DFT results

a hydrogen-like model (on r2SCAN+rVV10's band mass) gives a substitutional beryllium impurity at the aluminum site in ZnAl6As4Se4 (F-43m) (remark: a hydrogen-like estimate) a depth of the impurity acceptor level above the top of the valence band of 0.10 eV and an ionization energy of the deepest defect level, measured from the nearer band edge of 0.10 eV.
r2SCAN+rVV10, against HSE06's band edges gives a substitutional silicon impurity at the phosphorus site in Al13AsP10Se3 (P3) a depth of the impurity acceptor level above the top of the valence band of 0.69 eV and an ionization energy of the deepest defect level, measured from the nearer band edge of 0.69 eV.
r2SCAN, against HSE06's band edges gives Cd on In's site in AgInSi2O6 (C2/c) a depth of the impurity acceptor level above the top of the valence band of 1.67 eV and an ionization energy of the deepest defect level, measured from the nearer band edge of 1.67 eV.
r2SCAN, against HSE06's band edges gives Hf on Ta's site in Ag3TaS4 (P-43m) a depth of the impurity acceptor level above the top of the valence band of 0.21 eV and an ionization energy of the deepest defect level, measured from the nearer band edge of 0.21 eV.
r2SCAN, against HSE06's band edges predicts that a substitutional strontium impurity at the yttrium site in yttrium rhodium oxide (YRhO3) (Pnma) has a depth of the impurity acceptor level above the top of the valence band of 0.32 eV and an ionization energy of the deepest defect level, measured from the nearer band edge of 0.32 eV.
r2SCAN, against HSE06's band edges gives a substitutional strontium impurity at the yttrium site in pyrochlore Y2Pt2O7 a depth of the impurity acceptor level above the top of the valence band of 0.54 eV and an ionization energy of the deepest defect level, measured from the nearer band edge of 0.54 eV.
r2SCAN, against HSE06's band edges predicts that a substitutional gallium impurity at the germanium site in germanium oxide (I4_1/amd) has a depth of the impurity acceptor level above the top of the valence band of 1.44 eV and an ionization energy of the deepest defect level, measured from the nearer band edge of 1.44 eV.
r2SCAN+rVV10, against HSE06's band edges gives a substitutional nitrogen impurity at the oxygen site in sodium thallium niobium oxide (NaTl2NbO4) (Pmn2_1) (remark: relaxed again to a b axis 10% shorter than its try's) a depth of the impurity acceptor level above the top of the valence band of 1.22 eV and an ionization energy of the deepest defect level, measured from the nearer band edge of 1.22 eV.
r2SCAN+rVV10, against HSE06's band edges predicts that a substitutional sodium impurity at the cadmium site in Cd4(BH4)I7 (P3m1) has a depth of the impurity acceptor level above the top of the valence band of 0.78 eV and an ionization energy of the deepest defect level, measured from the nearer band edge of 0.78 eV.
a hydrogen-like model (on r2SCAN's band mass) predicts that Ca on Nd's site in BaNd2Ir2H12Te (C2/m) (remark: a hydrogen-like estimate; 4f levels left out) has a depth of the impurity acceptor level above the top of the valence band of 0.01 eV and an ionization energy of the deepest defect level, measured from the nearer band edge of 0.01 eV.
r2SCAN, against HSE06's band edges predicts that a substitutional sodium impurity at the strontium site in BaSrOTe (P4/nmm) has a depth of the impurity acceptor level above the top of the valence band of 0.44 eV and an ionization energy of the deepest defect level, measured from the nearer band edge of 0.44 eV.
r2SCAN+rVV10, against HSE06's band edges gives a substitutional tellurium impurity at the iodine site in indium thorium iodide (In2ThI6) (P2_1/c) a depth of the impurity acceptor level above the top of the valence band of 1.08 eV and an ionization energy of the deepest defect level, measured from the nearer band edge of 1.08 eV.